Calculated properties

1. GdTmAg2Te4 in Cmm2: r2SCAN+rVV10 formation enthalpy -1.06 eV atom⁻¹
2. Pd3CuGe2 in Ibam: r²SCAN formation enthalpy -0.32 eV atom⁻¹
3. Sr4Pd3Si in Pmm2: r²SCAN formation enthalpy -0.59 eV atom⁻¹
4. LiGeSe2 in P-1: r²SCAN formation enthalpy -0.74 eV atom⁻¹